{"compound": "LaP5O14", "space_group": "P21/c", "system": "at 300 K", "method": "r²SCAN", "percentage share of four-phonon interactions in the scattering of heat-conducting phonons": 9, "percentage contribution of tunneling to thermal conductivity": 38}
{"compound": "TiPtGa", "space_group": "P63/mmc", "method": "r²SCAN", "Curie–Weiss temperature [K]": -6.5}
{"compound": "In4Se3S", "space_group": "P63mc", "system": "conduction-band electrons", "method": "HSE06 + spin-orbit coupling", "maximum power factor per unit relaxation time (PF/τ) at 300 K [×10¹⁰ W/(m K² s)]": 1.5, "maximum power factor per unit relaxation time (PF/τ) at 600 K [×10¹⁰ W/(m K² s)]": 3.9}
{"compound": "Ni2Pt3Au", "space_group": "P4/mmm", "method": "r2SCAN + spin-orbit coupling", "Ni orbital moment for magnetization along the c axis [μB]": 0.051, "Ni orbital moment for magnetization along the a axis [μB]": 0.007}
{"compound": "Ti2CoNiRh2Al2", "space_group": "P-4m2", "method": "r2SCAN + spin-orbit coupling", "MAE per unit volume [MJ/m³]": 0.041, "magnetocrystalline anisotropy (MCA) [meV per magnetic atom]": 0.027}
{"compound": "Ba(OH)I", "space_group": "Pnma", "system": "O vacancy, in the growth that favours it most", "method": "r2SCAN+rVV10 with HSE06 band edges", "formation energy E_f of the defect with charge +1 for a Fermi level at the top of the valence band [eV]": 0.52}
{"compound": "P21/c LaTaO4(001) on Cmc21 Si2N2O(100)", "method": "r2SCAN+rVV10 with HSE06 band edges", "valence-band offset (LaTaO4 minus Si2N2O) [eV]": 1.41, "conduction-band offset (LaTaO4 minus Si2N2O) [eV]": -0.26}
{"compound": "Ruddlesden–Popper NaNdTiO4", "space_group": "P4/nmm", "method": "GW (G0W0 from r2SCAN)", "remark": "4f levels left out", "calculated VBM–CBM gap [eV]": 4.6}